Formula & Space group & Case & Method & Remark & Result \\
\hline
diamond cubic Si & - & Al–Cr defect pair (Al_Si–Cr_i), charge +1, spin 2, about Cs symmetry, nucleus: Al with 4 Si at 2.36 to 2.55 Å and 1 Cr at 2.48 Å, part of the defect, 2.48 Å from the atom with the most spin & PBEsol on HSE06 geometries & - & aluminum-27 nuclear quadrupole coupling eQV_zz/h -17.1 MHz; net spin within the atom's Voronoi cell 0.038 electrons \\
alpha-Al2O3 & - & Si–H defect pair (Si_Al–H_i), charge +1, spin 1/2, about C1 symmetry, nucleus: Al with 6 O at 1.87 to 2.00 Å and 1 H at 1.91 Å, 1.91 Å from the atom with the most spin & HSE & this charge is never the stable one & aluminum-27 nuclear quadrupole coupling eQV_zz/h -1.29 MHz; asymmetry parameter η 0.60; net spin within the atom's Voronoi cell 0.005 electrons; s-orbital spin population in the atom's PAW sphere -0.003 electrons; local p-channel spin population (PAW-sphere projection) 0.001 electrons; atomic d spin population ρd (PAW sphere) 0.007 electrons \\
wurtzite AlN & P63mc & C on N's site next to a vacancy of N, charge +1, spin 1/2, about Cs symmetry, nucleus: Al with 3 N at 1.83 to 1.85 Å, with the most spin, mean of 2 alike & DD-PBE0 on HSE06 geometries & - & aluminum-27 nuclear quadrupole coupling eQV_zz/h 23.1 MHz; net spin within the atom's Voronoi cell 0.197 electrons \\
α-quartz SiO2 & P3221 & Al on Si's site next to C on Si's site, charge +1, spin 1, about C1 symmetry, nucleus: Al with 4 O at 1.68 to 1.81 Å, part of the defect, 3.56 Å from the atom with the most spin & HSE & - & aluminum-27 nuclear quadrupole coupling eQV_zz/h -12.6 MHz; asymmetry parameter η 0.75; net spin within the atom's Voronoi cell -0.013 electrons; s-orbital spin population in the atom's PAW sphere -0.003 electrons; local p-channel spin population (PAW-sphere projection) -0.007 electrons; atomic d spin population ρd (PAW sphere) -0.004 electrons \\